First-principles data

Os₄LaB₄ [F4̄3m] / PBE / E_form -0.01 eV atom⁻¹